DFT results

## HZO [Pc, monoclinic], Al substitutional on Zr, spin magnetic moments of 1 and 0 μB in charge states 0 and -1, respectively
DD-r²SCAN results
remark: the same atoms are lower as another defect; such values missed their lab check
vertical optical emission energy, conduction band to defect, charge 0 before capture: 3.32 eV
vertical absorption energy for exciting an electron from the defect at charge -1 to the conduction band: 6.24 eV

## cubic Y2O3 [Ia-3], Bi on Y's site, on the Y site with 6 O neighbours at a mean 2.28 Å, net spin 1 μB at charge -1 and 0 μB at charge -2, in a metastable form at charge -1
HISS results
remark: one charge is never the lowest (negative U); such values missed their lab check
vertical optical emission energy, conduction band to defect, charge -1 before capture: 0.13 eV
vertical absorption energy for exciting an electron from the defect at charge -2 to the conduction band: 2.57 eV

## anatase titanium dioxide [I4₁/amd, tetragonal], Zn substitutional on Ti, spin magnetic moments of 1 and 0 μB in charge states +1 and 0, respectively
DFT-HSE06 results
remark: the same atoms are lower as another defect; such energies were too low in their lab check
vertical optical emission energy, conduction band to defect, charge +1 before capture: 1.25 eV

## zincblende zinc selenide, Se on the Zn site, spin magnetic moments of 1 and 0 μB in charge states +1 and 0, respectively
HISS results
remark: such values missed their lab check
vertical optical emission energy, conduction band to defect, charge +1 before capture: 1.61 eV
vertical absorption energy for exciting an electron from the defect at charge 0 to the conduction band: 2.62 eV
vertical emission energy for recombination of a valence band hole with the defect in charge state 0: 0.25 eV
vertical photoionisation energy for hole release from charge state +1: 1.25 eV

## diamond cubic Si [Fd-3m], Zn on Si's site next to interstitial Na, net spin 1 μB at charge 0 and 0 μB at charge -1
HISS results
remark: such values missed their lab check
vertical optical emission energy, conduction band to defect, charge 0 before capture: 0.62 eV
vertical absorption energy for exciting an electron from the defect at charge -1 to the conduction band: 1.16 eV
vertical emission energy for recombination of a valence band hole with the defect in charge state -1: 0.25 eV
vertical photoionisation energy for hole release from charge state 0: 0.80 eV

## zincblende SiGe, Ga substitutional on Si neighboring interstitial H, ordered-alloy cell, spin magnetization 1 μB with defect charge -1 and 0 μB with defect charge -2, defect charge -1 taken in a metastable atomic arrangement
DFT-r2SCAN results
remark: one charge is never the lowest (negative U); the pair isn't bound at some charges; depends on the cell's size; such energies were too low in their lab check
vertical optical emission energy, conduction band to defect, charge -1 before capture: 0.39 eV
vertical absorption energy for exciting an electron from the defect at charge -2 to the conduction band: 0.52 eV
vertical emission energy for recombination of a valence band hole with the defect in charge state -2: 0.25 eV
vertical photoionisation energy for hole release from charge state -1: 0.38 eV

## hexagonal lanthanum oxide, C substitutional on O, total magnetic moment 1 μB for q = +5 and 0 μB for q = +4, metastable configuration at q = +5
DFT-r2SCAN results
remark: it has rearranged away from the named sites; one charge is never the lowest (negative U); an unsure charge correction; one charge would lose its carrier to a band; such energies were too low in their lab check
vertical optical emission energy, conduction band to defect, charge +5 before capture: 2.81 eV

## monoclinic zirconia, Ni substitutional on Zr, spin magnetic moments of 2 and 1 μB in charge states 0 and -1, respectively
DD-r²SCAN results
remark: the same atoms are lower as another defect; such values missed their lab check
vertical optical emission energy, conduction band to defect, charge 0 before capture: 3.12 eV